{"formula": "PbZnP2", "sg": "I-42d, #122", "case": "+3% biaxial strain in the (001) plane", "xc": "r2SCAN meta-GGA", "remark": "without LO-TO splitting", "ω_max(Γ) [cm^-1]": 317}
{"formula": "BeTe", "sg": "P-3m1, #164", "xc": "PBE0", "calculated direct gap Eg,dir [eV]": 4.052, "experimental value": "BeTe (F-43m): smallest direct gap = 4.1 eV (298 K)"}
{"formula": "ZnMgO2", "sg": "P-6m2, #187", "case": "+3% biaxial strain in the (10-10) plane", "xc": "PET-OMat-S+D3(BJ) (machine-learned potential)", "volume [Å3/atom]": 11.6}
{"formula": "Ga4N3As", "sg": "P3m1, #156", "xc": "GFN1-xTB (tight binding)", "wavenumber of the lowest-lying optical phonon at the Brillouin zone centre (negative if imaginary) [cm^-1]": 39.29}
{"formula": "WOCl4", "sg": "I4", "case": "+1% biaxial strain in the (001) plane, other dimensions held", "xc": "DFT-LDA", "calculated energy band gap [eV]": 1.79}
{"formula": "NiRuTa2", "sg": "P4/mmm, #123", "xc": "HSE06 hybrid DFT", "calculated energy band gap [eV]": 0.00}
{"formula": "Ba2BiNbO6", "sg": "C2/m", "xc": "r2SCAN+D3(BJ)", "ΔHf [eV/atom]": -2.74}
{"formula": "GaRu2Sc3", "sg": "P4/mmm, #123", "xc": "HSE06 hybrid DFT", "ΔHf [eV/atom]": -0.80}
{"formula": "HfSnO4", "sg": "Cmmm", "case": "-4.5% biaxial strain in the (001) plane, other dimensions held", "xc": "AM05", "calculated direct gap Eg,dir [eV]": 3.000}
{"formula": "SrBaF2", "sg": "R-3m, #166", "xc": "HSE12s", "volume [Å3/atom]": 28.4}
{"formula": "BaCaMo4O8", "sg": "Amm2", "xc": "r2SCAN meta-GGA", "maximum distance from Ca to its first-shell neighbors [angstrom]": 2.611}
{"formula": "1T-SnSe2", "sg": "P-3m1, #164", "xc": "DD-r2SCANH", "calculated direct gap Eg,dir [eV]": 2.115, "experimental value": "smallest direct gap = 1.97 eV (CdI2 type, single crystal, 77 K, allowed direct transitions, optical absorption edge)"}